PET-OMat-S (machine-learned potential) predicts that a (10-10) slab of Mg2Zn in P-62m, No. 189 (slab thickness = 18.5 Å) has a surface energy γ of 0.6 J m⁻².
MACE-MPA-0 (machine-learned potential) predicts that a (001) slab of Mo2CoS4 in C2/m, No. 12 (slab thickness = 16.1 Å) has a surface energy γ of 1.7 J m⁻².
PET-OMat-S (machine-learned potential) gives a (100) slab of Ca3Au in Pnma, No. 62 (slab thickness = 7.8 Å) a surface energy γ of 0.5 J m⁻².
DFT (PBEsol) gives the (11-20) surface of Ca2NCl in R-3m (7.2 Å film) a surface energy γ of 1.0 J m⁻².
DFT (PBEsol) predicts that the (11-20) surface of MgZn4S5 in R3m (3.9 Å film) (remark: doubtful: it includes the strain energy of another functional's geometry) has a surface energy γ of 0.4 J m⁻².
rigid-ion Morse (force field) gives a (100) slab of θ-Al2O3 in C2/m, No. 12 (slab thickness = 11.6 Å) a surface energy γ of 1.7 J m⁻². Experimentally, Al2O3 (phase not stated) has a mean surface energy of 0.905 J/m² (face).
DFT (PBE) predicts that the (10-10) surface of wurtzite ZnTe in P63mc (15.1 Å film) has a surface energy γ of 0.2 J m⁻². Experiment gives ZnTe (F-43m) a surface energy of 0.56 J/m² ((110) face, fracture energy, fracture experiments).
DFT (LDA) predicts that a (11-20) slab of BeGeAs2 in R3m, No. 160 (slab thickness = 7.6 Å) has a surface energy γ of 1.0 J m⁻².
DFT (PBE) predicts that a (11-20) slab of SnSi4C3Ge2 in R3m, No. 160 (slab thickness = 3.5 Å) has a surface energy γ of 0.5 J m⁻².
DFT (r2SCAN) predicts that a (010) slab of In5GaAs6 in Cm, No. 8 (slab thickness = 6.5 Å) (remark: doubtful: it includes the strain energy of another functional's geometry) has a surface energy γ of 0.6 J m⁻².
DFT (PBE) gives a (10-11) slab of rhombohedral Al4C3 (slab thickness = 11.5 Å) a surface energy γ of 1.5 J m⁻².
DFT (r2SCAN) predicts that a (001) slab of scheelite ZrGeO4 (slab thickness = 10.5 Å) (remark: doubtful: it includes the strain energy of another functional's geometry) has a surface energy γ of 1.1 J m⁻².
DFT (PBEsol) gives the (010) surface of LiAsSe2 in Cc (8.1 Å film) a surface energy γ of 0.2 J m⁻².
DFT (LDA) predicts that a (001) slab of ScGaO3 in C2/m, No. 12 (slab thickness = 5.9 Å) (remark: doubtful: it includes the strain energy of another functional's geometry) has a surface energy γ of 1.5 J m⁻².
PBE+D3(BJ) gives a (010) slab of Sb2Te3 in Immm, No. 71 (slab thickness = 6.3 Å) (remark: doubtful: it includes the strain energy of another functional's geometry) a surface energy γ of 0.5 J m⁻².
DFT (r2SCAN) predicts that the (010) surface of GeSc2SeTe3 in Imm2 (8.6 Å film) (remark: doubtful: it includes the strain energy of another functional's geometry) has a surface energy γ of 0.3 J m⁻².